First-principles data

WHf3S4Se4 in No. 8, Cm atomic arrangement with 33% mixed pairs by DFT (PBEsol) -> DOS within ~0.4 eV of EF 0.244 states/eV per atom, total energy with respect to the R3m-ordered phase -27.67 meV per atom
HfZr7Si8 in No. 8 by TM -> DOS within ~0.4 eV of EF 0.306 states/eV per atom
Sc6Ru3Zn3BC2 in No. 12 by DFT (PBEsol) -> DOS within ~0.4 eV of EF 0.366 states/eV per atom
C20H20F6O4PS12 in No. 2, at a pressure of 6 GPa by BEEF-vdW -> DOS within ~0.4 eV of EF 0.059 states/eV per atom
SrAg3 in No. 62 by r2SCAN meta-GGA -> DOS within ~0.4 eV of EF 0.377 states/eV per atom, total energy with respect to the R-3m structure -26.51 meV per atom
Cu3AuAg2Zn8 in Pm by WC (remark: doubtful: the cell's symmetry or starting geometry may have kept it from a lower structure) -> DOS within ~0.4 eV of EF 0.248 states/eV per atom
Mg6SiGe3 in No. 8 by WC -> DOS within ~0.4 eV of EF 0.298 states/eV per atom
Co4FePtNi12 in No. 2, uniaxially strained by +2% along [100] by HSE12 -> DOS within ~0.4 eV of EF 0.179 states/eV per atom, electron spin polarization in an energy window around EF 7.31 %, largest atomic spin magnetic moment 3.414 μB
Ta3Ti3WIr5 in Cmm2, at 2.5 GPa by r2SCAN meta-GGA -> DOS within ~0.4 eV of EF 0.599 states/eV per atom
Y6N5F in C2/m by DFT (PBEsol) -> DOS within ~0.4 eV of EF 0.202 states/eV per atom
Be8HfTi3 in No. 69 by HISS -> DOS within ~0.4 eV of EF 0.410 states/eV per atom
Cu4AlGa in Pmc21, on the lattice of Au4AlGa by DFT (PBEsol) -> DOS within ~0.4 eV of EF 0.309 states/eV per atom
MnGa2PO8 in No. 65 by r2SCAN meta-GGA -> DOS within ~0.4 eV of EF 0.338 states/eV per atom, electron spin polarization in an energy window around EF 61.23 %, largest atomic spin magnetic moment 2.474 μB
WPS5 in No. 15 by AM05 -> DOS within ~0.4 eV of EF 0.351 states/eV per atom
Sr2PtAuIn12 in No. 139 by HSE06 hybrid DFT -> DOS within ~0.4 eV of EF 0.276 states/eV per atom
Hf3Co6B3Si2Ge in Fmm2, -1.5% biaxial strain in the (001) plane by DFT (PBEsol) -> DOS within ~0.4 eV of EF 0.523 states/eV per atom, energy difference ΔE with respect to the unstrained lattice 6.712 meV per atom, average in-plane stress (tensile positive) -6.319 GPa
LaYScGaC in No. 47, biaxial ε∥ = -1.6%, (001) plane by r2SCAN meta-GGA -> DOS within ~0.4 eV of EF 0.439 states/eV per atom, energy difference ΔE with respect to the unstrained lattice 6.135 meV per atom, average in-plane stress (tensile positive) -2.563 GPa
Cu6MgGe in No. 38 by DFT-LDA -> DOS within ~0.4 eV of EF 0.288 states/eV per atom
cubic perovskite PbMoO3 in No. 221 by r2SCAN meta-GGA -> DOS within ~0.4 eV of EF 0.424 states/eV per atom
TaNb2Ni2Al7 in Cm, at 8 GPa by SCAN -> DOS within ~0.4 eV of EF 0.548 states/eV per atom
CoNiAs in No. 62 by HSE06 hybrid DFT -> DOS within ~0.4 eV of EF 0.255 states/eV per atom
Sr4In2Zn6Sn3Ge5 in No. 42 by r2SCAN meta-GGA (remark: doubtful) -> DOS within ~0.4 eV of EF 0.176 states/eV per atom
HfTa2TiO8 in P2/m, at 7.5 GPa by r2SCAN meta-GGA -> DOS within ~0.4 eV of EF 0.297 states/eV per atom, electron spin polarization in an energy window around EF 65.20 %, largest atomic spin magnetic moment 0.867 μB
Zn6STeSe4 in No. 12 by optPBE-vdW -> DOS within ~0.4 eV of EF 0.339 states/eV per atom
Mg6Ni8ZnCd in Cmmm by optPBE-vdW -> DOS within ~0.4 eV of EF 0.432 states/eV per atom
MnFe14Si in No. 65, uniaxially strained by +2.25% along [100] by SOGGA -> DOS within ~0.4 eV of EF 1.016 states/eV per atom, electron spin polarization in an energy window around EF 26.79 %, largest atomic spin magnetic moment 2.278 μB
Cu5Co6Ga in No. 65 by HSE06 hybrid DFT (remark: doubtful: it relaxed to a cell whose proportions differ from the given one's by over 8%) -> DOS within ~0.4 eV of EF 0.266 states/eV per atom, electron spin polarization in an energy window around EF -18.02 %, largest atomic spin magnetic moment 2.200 μB
ZrSn3S7Te in No. 156, uniaxially strained by -0.8% along [1-100] by vdW-DF2 -> DOS within ~0.4 eV of EF 0.190 states/eV per atom
In4Ga2N3As3 in P3m1, +2.25% biaxial strain in the (0001) plane, other dimensions held by r2SCAN meta-GGA -> DOS within ~0.4 eV of EF 0.117 states/eV per atom, energy difference ΔE with respect to the unstrained lattice 10.88 meV per atom, average in-plane stress (tensile positive) 3.780 GPa
Sn3Bi2Se3Te3 in C2/m by EV93 -> DOS within ~0.4 eV of EF 0.285 states/eV per atom
Nb3MoAl4 in No. 42 by r2SCAN meta-GGA -> DOS within ~0.4 eV of EF 0.648 states/eV per atom
PdSiTe in Pca21, +3% biaxial strain in the (100) plane, other dimensions held by DFT (PBEsol) (remark: doubtful: the average over energy may be far from the value at the Fermi level itself, and can even change the other way) -> DOS within ~0.4 eV of EF 0.239 states/eV per atom